Pt4 cluster adsorbed on monolayer MoSe₂ (most stable structure that is 3D or stands on the surface) was studied in r2SCAN+rVV10, where its shortest Pt-Pt distance in the cluster equals 2.54 Å, its d_min to surface Se equals 2.32 Å, its Bader net charge on the supported cluster (positive = electron-deficient) equals -0.24 e, its μ_spin(cluster), Hirshfeld equals 1.8 Bohr magnetons and its cluster/support interaction energy with the isolated cluster kept at its adsorbed geometry (positive for attraction) equals 4.50 eV.

a 6-atom Pt cluster on W(110), with half a layer of O in threefold hollows (2×1) (lowest flat-lying form) was studied in r2SCAN+rVV10 (remark: the flat form isn't level), where its shortest Pt-Pt distance in the cluster equals 2.73 Å, its d_min to surface O equals 1.96 Å, its Bader net charge on the supported cluster (positive = electron-deficient) equals -2.36 e, its μ_spin(cluster), Hirshfeld equals 0.0 Bohr magnetons and its cluster/support interaction energy with the isolated cluster kept at its adsorbed geometry (positive for attraction) equals 20.99 eV.

Within r2SCAN+rVV10, Pt2 adsorbed on single-layer 1T-PtSe₂ (most stable structure that is 3D or stands on the surface) is found to have a shortest Pt-Pt distance in the cluster of 2.35 Å, a d_min to surface Se of 2.55 Å, a Bader net charge on the supported cluster (positive = electron-deficient) of -0.13 e, a μ_spin(cluster), Hirshfeld of 1.6 Bohr magnetons and a cluster/support interaction energy with the isolated cluster kept at its adsorbed geometry (positive for attraction) of 2.28 eV.

Within GGA-PBEsol, Rh(111)-supported Pt2 cluster (lowest-energy 2D structure, lying flat) is found to have a shortest Pt-Pt distance in the cluster of 2.59 Å, a d_min to surface Rh of 2.52 Å, a Bader net charge on the supported cluster (positive = electron-deficient) of -0.36 e, a μ_spin(cluster), Hirshfeld of 0.0 Bohr magnetons and a cluster/support interaction energy with the isolated cluster kept at its adsorbed geometry (positive for attraction) of 7.34 eV.